First-principles data

compound  space group  case  method  remark  result
SrMg9Zn2  I41/amd  (210) surface  DFT (r2SCAN)  on (210), next to Mg and Sr  Ea(H2* dissociation, r2SCAN) 0.47 eV; kinetic barrier to dissociative adsorption of H2 gas with the r2SCAN meta-GGA 0.384 eV; r2SCAN energy of H2 fragments coadsorbed on neighboring sites -0.86 eV; r2SCAN saddle-point energy for H2 dissociation 0.38 eV
In3AlO6  R-3  interstitial Ag  the study of a defect (r2SCAN, against HSE06's band edges)  -  formation energy of the defect with the Fermi level at mid-gap, under growth conditions that favour it 3.56 eV; energy to form the interstitial from its elemental reservoir at a mid-gap Fermi level 3.56 eV